With r2SCAN with semicore states, we obtain for an O atom (bonded to 1 In and 2 Ga at 1.82 to 2.09 Å) in InGaZnO<sub>4</sub> (amorphous, quench rate = 3 K/ps) (defect-free, quenched sample 4) (remark: such values missed their lab check; a learned potential made the glass) a quadrupole coupling C_Q of ¹⁷O of 5.76 MHz. Calculations on gaseous Sn(hmds) (name: (bis(trimethylsilyl)amido)tin) with ωB97X-D3(BJ) yield a Sn-N distance of 2.036 Å. Calculations on the reaction Ta(NMe2)5 → TaC8H24N4* + C2H6N* (Ta(NMe2)5 = pentakis(dimethylamido)tantalum) on clean Mo(110) (1.12 nm² cell, gas at 10 Pa) with transition-state theory on optB88-vdW//r2SCAN+rVV10 (remark: r2SCAN+rVV10 missed its lab check on sticking probabilities; the adsorbed molecule has a nearly broken bond; the saddle may be that of another motion; with estimated vibrations) yield a log10 of the rate constant of the reaction from the adsorbed state in s⁻¹ (250 °C) of 5.2. With LAK on r2SCAN geometries, we obtain for an O atom (bonded to 3 Ga; 2.45 Å from the defect) at an O vacancy holding two H (charge 0; as two H on metals; the missing O was bonded to 2 Ga and 2 Zn; nearest metals Zn at 1.8 Å, Ga at 2.0 Å, Ga at 2.1 Å, Zn at 2.3 Å and Ga at 3.3 Å) in a-GaZnO (Ga:Zn = 5:1) (remark: such values missed their lab check; a learned potential made the glass; the sign means little, as η is near 1) a quadrupole coupling C_Q of ¹⁷O of 5.95 MHz. With scalar-relativistic r2SCAN, we obtain for an isolated pair of neutral Cl and Ta atoms (lowest electronic state found) a highest occupied orbital energy (0.3 Å apart) of -3.45 eV, a highest occupied orbital energy (0.35 Å apart) of -3.88 eV, a highest occupied orbital energy (0.4 Å apart) of -3.42 eV, a highest occupied orbital energy (0.45 Å apart) of -4.07 eV, a highest occupied orbital energy (0.5 Å apart) of -4.04 eV and a highest occupied orbital energy (0.6 Å apart) of -4.04 eV. With DFT-r2SCAN, we obtain for an O atom (bonded to 2 In, 1 Ga and 1 Zn; to 2 In and 1 Ga without the defect; 3.14 Å from the defect) at interstitial H (charge -1; as H on metal; nearest metals Zn at 1.6 Å, Ga at 1.8 Å, In at 3.1 Å, Ga at 3.2 Å and Ga at 3.2 Å) in amorphous InGaZnO_x (In/Ga/Zn molar ratio 1/2/1) (remark: not checked against measurements; a learned potential made the glass; usually not the lowest form at this charge; without the cell's charged background, about 0.2 eV higher per unit of positive charge; with the core hole its sign may differ) an initial-state O 1s binding-energy shift (relative to its element's mean in the defect-free film) of -0.14 eV and an initial-state O 1s binding-energy shift (relative to the same atom without the defect) of 0.51 eV. Calculations on As<sub>i</sub> in rutile (titania) with r2SCAN with HSE06 band edges + a polaron self-interaction correction (remark: a lower state may be missing; a charge may not be stable; the host's gap is unsure) yield a transition level above valence band (+1/0) of 3.28 eV and a transition level below conduction band (+1/0) of 0.10 eV. Calculations on the gas-phase reaction CH3CHO → CH3CO + H with ωB97M(2)//PBE0-D3(BJ) (remark: not checked against measurements) yield a reaction enthalpy at 298 K of 371.6 kJ/mol. With DFT-r2SCAN, we obtain for La-doped layered hexagonal Al<sub>0.75</sub>Sc<sub>0.25</sub>N (8.33% of cation sites, layers held flat) (clamped to the wurtzite phase's (0001) plane at -2% biaxial strain, one quasi-random Al32Sc12La4N48 cell) (remark: not checked against measurements) a lattice constant a of 3.230 Å and a lattice constant c of 5.119 Å. With HSE06 on r2SCAN+rVV10 geometries, we obtain for Cd-doped layered hexagonal ZnO (50% of cation sites, layers held flat) (stress-free, one quasi-random Zn24Cd24O48 cell) (remark: not checked against measurements) a highest filled level relative to the wurtzite phase's (aligned at the anions) of -0.03 eV and a lowest empty level relative to the wurtzite phase's (aligned at the anions) of 0.02 eV. With transition-state theory on RPBE with r2SCAN+rVV10's prefactor, we obtain for a single molybdenum atom on the (100) face of tungsten (remark: the same calculation in r2SCAN+rVV10 missed its lab check on barriers) a rate per path of hopping in the easiest direction (25 °C) of 4.2e-19 s⁻¹, a rate per path of hopping in the easiest direction (100 °C) of 7.2e-13 s⁻¹, a rate per path of hopping in the easiest direction (250 °C) of 9.4e-06 s⁻¹ and a rate per path of hopping in the easiest direction (400 °C) of 0.083 s⁻¹. Calculations on an Al atom (bonded to 3 F, and to O of the surface) of intact adsorbed AlF3 on hydroxylated α-Al2O3(0001), with 15.3 bridging OH per nm² (coverage 0.73 per nm²) with HSE06 ΔSCF on r2SCAN+rVV10 geometries (remark: its lab check passed, but had no case like this; its calibration, in a metal, may not carry over) yield a core-level Al 2p3/2 binding energy (from the vacuum level of the adsorbate-free surface, calibrated to one measured line) of 79.49 eV.